Simulation summary

compound; system; theory; remark; result
Co (0001), bare; "bis(cyclopentadienyl)cobalt adsorbed on a full inhibitor layer of acetic acid (bound by AcOH → C2H3O2* + ½ H2; 6.8 per nm²), 1.47 nm² cell"; r²SCAN+rVV10; -; "d(C_mol···H_inh), shortest 2.86 Å; Δz of the precursor's Co from the undisturbed layer's top heavy atom, positive above it 4.5 Å; Q_Bader(adsorbate) 0.02 e"
Si-H/NH-terminated β-Si3N4(0001) (6.0 and 6.0 nm⁻², respectively); reaction Si-H* + MoCl5 → Si-MoCl4* + HCl, 1.50 nm² cell; rev-vdW-DF2//r²SCAN+rVV10; not checked against measurements; overall reaction energy, separated reactants to separated products 0.35 eV
W (110), bare; "reaction MoCl5 → MoCl4* + Cl* at a full inhibitor layer of octylphosphonic acid (bound by OctPO3H2 → PC8H18O3* + ½ H2; 5.4 per nm²), 1.48 nm² cell, gas at 10 Pa"; transition-state theory on optB88-vdW//r²SCAN+rVV10; "not checked against measurements; an inhibitor lifts off the surface, over an unknown barrier; each molecule is taken to wait as the bound ion; from a constrained structure, not a true saddle; includes a rearrangement of the surface; the adsorbed precursor is ionized, so this holds only at about one per cell; the inhibitors move aside, over an unknown barrier; the top may be a constrained point on the way into the layer; with estimated vibrations"; "log10(net TOF / s⁻¹) at 250 °C, without competing reactions -11.8; log10(net TOF / s⁻¹) at 400 °C, without competing reactions -7.6; log10(net TOF / s⁻¹) at 550 °C, without competing reactions -6.5"
a-HfO2 (6.7 OH/nm²); reaction OH* + Hhfac → hfac* + H2O (Hhfac = hexafluoroacetylacetone (enol)), 1.19 nm² cell, gas at 10 Pa; transition-state theory on rev-vdW-DF2//r²SCAN+rVV10; "not checked against measurements; one patch of a glass that a learned potential made; other bonds change too"; common logarithm of k_des in s⁻¹ for the volatile product at 250 °C 1.0